First-principles data

Calculations on a pair of neutral F and Si atoms in vacuum (spin-polarized (unrestricted), lowest state found) with scalar-relativistic r²SCAN yield a spin-squared expectation value ⟨S²⟩ at 0.35 Å of 0.77, a spin-squared expectation value ⟨S²⟩ at 0.4 Å of 0.77, a spin-squared expectation value ⟨S²⟩ at 0.45 Å of 0.77, a spin-squared expectation value ⟨S²⟩ at 0.5 Å of 0.76, a spin-squared expectation value ⟨S²⟩ at 0.6 Å of 0.76 and a spin-squared expectation value ⟨S²⟩ at 0.7 Å of 3.75.

Calculations on an O atom (neighbours Ga at 1.85 Å (which has 4 O), Zn at 2.00 Å (4 O), In at 2.11 Å (5 O)) in InGaZnO₄ in a low-density amorphous state at 4.75 g/cm³ (melt-quench model no. 1, without defects, 1 eV smearing, energy calibration from the experimental ZnO peak position) with r²SCAN with half a core hole (remark: not checked against measurements; a learned potential made the glass) yield an O K-edge XAS peak cross-section (1st of 3 peaks) of 1.13 Mb, an absolute height of the 2nd of 3 peaks in the oxygen K-edge absorption spectrum of 0.82 Mb and an O K-edge XANES peak cross-section (peak 3 of 3) of 0.81 Mb.

Calculations on HN(CH₃)₂ adsorbate on Al₃Ti(110), Al-terminated with optB88-vdW//rev-vdW-DF2 (remark: the same calculation in rev-vdW-DF2 missed its lab check) yield a surface binding energy of the adsorbate, Eb (negative if bound) of -1.17 eV and a formation energy referenced to gas-phase CH₄, NH₃ and H₂ of 0.71 eV.

Calculations on the 180° wall between polar domains on the (112̄0) plane of wurtzite Ga₀.₈₇₅Sc₀.₁₂₅N (armchair 180° wall, one random site decoration, 240 sites) with r²SCAN+rVV10 yield a single-domain lattice constant a of 3.220 Å and a single-domain lattice parameter c of 5.195 Å.

With ωB97M-V//ωB97X-D3(BJ), we obtain for the gas-phase dissociation SnO(OH)⁺ (rearranged) → SnO + OH⁺ (remark: not checked against measurements) a dissociation energy at 0 K of 6.24 eV.

With r²SCAN ΔSCF on r²SCAN+rVV10 geometries, we obtain for a Cl atom (bonded to 3 W of the surface) of reacted HCl (split into Cl (on W) and H (on W)) on adsorbate-free W(110) (coverage 0.88 × 10¹⁴ cm⁻²) (remark: its lab check passed, but had no case like this; other products may be lower) a Cl 2p3/2 core-level binding energy relative to EF (calibrated against one experimental peak) of 199.58 eV.

With TASK on r²SCAN geometries, we obtain for C2/m β-Ga₂O₃ with 1.67% Sc substitution on the Ga sublattice (6.3×10²⁰ dopants/cm³) (periodic supercell, dopant charge state q = 0, site next to 6 O, undoped r2SCAN cell parameters, SOC not included) (remark: not checked against measurements) an electron–dopant coupling strength (RMS matrix element × cell volume, Δk = 0.56 Å⁻¹, 0.92 eV from the CB edge) of 42 eV Å³.

With rev-vdW-DF2, we obtain for the band of the bend of GeH bonded to two Ge (the higher in wavenumber of 2 such; one mode per cell) at the reacting site after the step H* + H* → H2(g) (with both atoms from the first of two neighbouring top atoms that aren't dimerised (GeH-H and GeH-H); each site atom also has an outer H) on H-covered Ge(001)-2×1 (2.6 nm² cell) (remark: not checked against measurements; the product may have lower forms) a surface-normal component of the infrared intensity per cell of 0.1 km/mol.

Calculations on cleavage fracture along a (100) sheet of H_i defects in molybdenum (Mo) [Im3̄m] (Γ_H = 10.07 nm⁻² (1 per primitive 2D cell), cell charge q = 0, cleaved between atomic planes spaced by 1.58 Å) with DFT-r2SCAN (remark: r2SCAN probably overstates the clean faces' magnetism) yield a traction at a rigid opening displacement of 0.25 Å of 25.9 GPa, a traction at a rigid opening displacement of 0.45 Å of 33.6 GPa, a traction at a rigid opening displacement of 0.65 Å of 35.0 GPa, a traction at a rigid opening displacement of 0.9 Å of 32.8 GPa, a traction at a rigid opening displacement of 1.4 Å of 23.7 GPa and a traction at a rigid opening displacement of 2.2 Å of 10.7 GPa.

Calculations on P on Si's site next to a vacancy of Zr in ZrSiO4 [I41/amd] (charge -3, C2v symmetry, local vibrational mode: the highest of 2) with DFT-r2SCAN yield a proportion of the vibrational mode's kinetic energy localised on the phosphorus of the defect of 0.37, a KE(O)/KE(mode) for O at 1.50 Å from defect P (higher ratio of 2 such atoms) of 0.26, a mode kinetic energy fraction on O at 1.50 Å from the defect P atom (lower value of 2 such neighbors) of 0.26 and an angle between the c axis and the displacement of the defect P atom of 90 degrees.

With CCSD(T)//ωB97X-D3(BJ), we obtain for the gas-phase dissociative electron attachment e⁻ + SiHMeCl2 → SiHCl2 + CH3⁻ (remark: not checked against measurements) a thermodynamic threshold energy at 0 K of 3.91 eV.

Calculations on the fourth transition state in the aqueous cleavage of the Si-O bond of SiF3-OGe(OH)3 (a cluster model of SiGe's oxide) by water (helped by H3PO4) (3 further explicit waters, etchant at 1 mol/L, associative path; at this point: H transfer) with ωB97M-V/SMD//B3LYP-D4 yield a bond order (Wiberg) of the Si–O linkage to the departing fragment of 0.67, an intrinsic atomic orbital partial charge on the central silicon atom of 2.02 e and an IAO atomic charge on the departing O atom of -0.97 e.

Calculations on F on Te's site in rhombohedral Sb2Te3 [R-3m] (on the 3a site with 6 Sb neighbours at a mean 3.16 Å) with r²SCAN+rVV10 yield a Bader charge of the F atom in charge state +1 of -0.80 e and a Bader charge of the F atom in charge state -1 of -0.81 e.

With r²SCAN-D4/SMD//B3LYP-D4, we obtain for the breaking of the Si-O bond in a cluster model of SiO₂, Si(OSiH₃)₂(OCH₃)-OSiH₃, on reaction with OH⁻ in the aqueous phase (1 M etchant, 3 more waters treated explicitly, associative channel) (remark: this method missed its lab check; the change with temperature is unreliable) a log10 of the per-bond transition state theory rate in s⁻¹ at 80 °C in 1 M etchant of 3.6.

With DFT-r2SCAN, we obtain for the Mo-terminated A15 Mo3Al(001) / 8.2 Cl atoms per nm² / AlMo2-terminated A15 Mo3Al(001) junction (from bottom to top, no twist between close-packed directions) (remark: an idealized interface; a lower structure may exist) a minimum Cl-Al distance of 2.33 Å and a minimum Cl-Mo distance of 2.38 Å.

With r²SCAN-D4//PBE0-D3(BJ), we obtain for the gas-phase reaction TiMeCl3 → TiMeCl2 + Cl a ΔH_diss(298 K) of the bond of 437.3 kJ/mol.

Calculations on a C atom (in C10H9Ru; bonded to H and 2 C, and to 2 Ru of the surface) of reacted RuCp2 (split into C10H9Ru (on Al and Ru) and H (on Ru)) on bare RuAl(110) surface (coverage 1.00 × 10¹⁴ cm⁻²) with r²SCAN+rVV10 (remark: other products may be lower) yield a d_C-H of 1.21 Å, a d_min(C–C) of 1.47 Å, a d_max(C–C) of 1.50 Å, a shortest C(adsorbate)–Ru(surface) bond length of 2.12 Å, a maximum C–Ru bond distance to the substrate of 2.34 Å and a vertical distance above the highest heavy atom of the adsorbate-free surface of 1.8 Å.

Calculations on Cl substituting for Ti at the coincidence interface of C54 TiSi2(001) with Si-terminated 3C-SiC(111) (one solute atom in 0.59 nm², cells matched 3:7 at the surfaces, in-plane twist 10.7°, SiC strains 1.6% and 1%, abc setting ordered shortest to longest) with RPBE (remark: the same calculation in r2SCAN missed its lab check; an idealized interface, with no sites tried inside the SiC; the two sides sheared, so it depends on the coverage; includes a transfer of charge that parted faces wouldn't have) yield a Rice-Wang change in work of separation per solute atom, solute on the SiC fracture surface (negative if embrittling) of -3.66 eV.

With RPBE//rev-vdW-DF2, we obtain for HCOOH* → COOH* + H* on EtCp-precovered Ru(0001) (1.9 EtCp/nm²) (1.59 nm² surface supercell) a reaction barrier measured from the adsorbed reactant of 0.83 eV and a reverse Ea relative to isolated adsorbed products of 1.33 eV.

Calculations on copper at an interstitial site in c-boron monoarsenide (net charge +1 e) with PBEsol (partly with r²SCAN force constants) + T-matrix (remark: not checked against measurements) yield a phonon frequency at the scattering resonance of 3.1 THz.

With DFT-HSE06, we obtain for a tin substitutional on silicon complexed with a fluorine substitutional on oxygen in alpha-quartz silicon(IV) oxide (charge 0, spin 1/2, about C1 symmetry, nucleus: O with 1 Si at 1.59 Å and 1 Sn at 1.97 Å, 1.97 Å from the atom with the most spin) a p contribution to the site's PAW-sphere spin magnetisation of 0.080 electrons.

Calculations on an additional N atom in a-TaN (averaged over cells) with DFT-r2SCAN (remark: not checked against measurements; exchange with the host's own atoms wasn't searched, and may be easier; a learned potential made the glass) yield a zero-point correction to the activation energy of permeation (from N2 gas) of 0.00 eV.

With ωB97X-D3(BJ), we obtain for gaseous BCl3(NCMe)⁺ (doublet, cation of: (acetonitrile)trichloroboron) a length of the shortest bond between central B and ligand Cl of 1.745 Å, a longest B(center)–Cl(ligand) distance of 1.870 Å, a B–N distance of 1.538 Å, a minimum bond angle θ(Cl–B–Cl) of 85 degrees, a θ_max(Cl–B–Cl) of 119 degrees and a smallest Cl–B–N bond angle of 109 degrees.

Calculations on the gas-phase dissociation MoO2(OiPr) → MoO2 + OiPr with B2GP-PLYP-D3(BJ)//ωB97X-D3(BJ) (remark: not checked against measurements) yield a BDE(0 K) of 4.71 eV.

With PBE0-D3(BJ) on r²SCAN+rVV10 geometries, we obtain for the reaction Si-C + NH3 → Si-NH2 + H-C of one molecule with one Si-C bond in H-containing amorphous SiBCN (8 at.% H, simulated as Si₂₈B₂₄N₅₄C₈H₁₀) (at one 1.77 Å bond picked for a low transition state and for a low product, with the attacked Si bonded to 2 N and 1 C, and the leaving C to 1 B and 2 Si at angles of 110° and 117° to the bond) (remark: the glass is a bond-switching model; this glass's gap and easiest reactions may be those of defects; the attacked bond doesn't fully break) a calculated Γ-point band gap of the cell at the transition state of 4.03 eV and a calculated zone-centre energy gap of the cell at the product geometry of 3.91 eV.

With DFT-r2SCAN, we obtain for monoclinic P21/c ZrO₂ co-doped with Sc (6.25%) and Ta (6.25%) on the cation sublattice (cell and ions relaxed to zero stress, single Zr₂₈Sc₂Ta₂O₆₄ SQS cell) (remark: not checked against measurements) an energy referenced to the polar Pca21 structure of -51.3 meV per formula unit.

Calculations on the etch step (*Si)2(*SiF)GeF → the surface without it + GeF2(g) (GeF2 leaving, with its neighbour's F; Ge in place of the reacting Si atom) on silicon (100)-(2×1) with a single fluorine on each dimer atom (surface unit cell of 1.18 nm²) with HSE06-D3(BJ)//r²SCAN+rVV10 (remark: not checked against measurements; for the first to leave a perfect terrace) yield a ΔE_rxn (to adsorbed products) of 4.11 eV.

With r²SCAN+rVV10, we obtain for Mg/Nb co-substituted wurtzite GaN with cation-site fractions of 8.33% Mg and 4.17% Nb (cell relaxed to zero stress, single Ga₄₂Mg₄Nb₂N₄₈ SQS, lowest-energy polarization inversion path found with no imposed uniformity, 48 f.u.) a transition-state cell volume normalised by the number of cation sites of 23.59 Å³, an axial ratio c/a at the transition state of 1.630 and a calculated bandgap energy (at the transition state) of 1.95 eV.

Calculations on V_O–H complex near the a-HfO₂/a-SiO₂ interface (distance from interface 1 into the amorphous HfO₂: 0.3 Å) with DFT-r2SCAN (remark: one site in one model; its depth differs with its charge; not checked against measurements) yield a H binding energy relative to interstitial H 4.0 Å into a-SiO₂, positive if bound, EF at the CBM of a-HfO₂ of 1.28 eV.

With DFT-HSE06, we obtain for an arsenic substitutional on carbon in tetraboron carbide (B₄C) [Cm] (2a site, CN = 6 (B), d_avg = 1.74 Å) (remark: this method missed its lab check) a highest stable defect charge state of 1 e and a q_min (lowest stable charge state) of -1 e.

Calculations on gold cluster (n = 3) on a bare MgO(100) substrate (no reaction with the surface) with rev-vdW-DF2 (remark: the same calculation in r2SCAN+rVV10 missed its lab check; the flat form isn't level) yield an energy of the heaped or upright form less the flat-lying form of -0.22 eV.

Calculations on 6-atom Ag cluster on a free-standing MoS₂ monolayer with 1/16 of the top-layer S atoms removed (most stable cluster geometry obtained, surface reaction not included) with DFT-PBEsol (remark: the same calculation in r2SCAN+rVV10 missed its lab check) yield an energy per atom above the bulk-metal reference of 0.99 eV and a per-atom atomization energy of the supported cluster, to free atoms and the bare surface of 2.10 eV.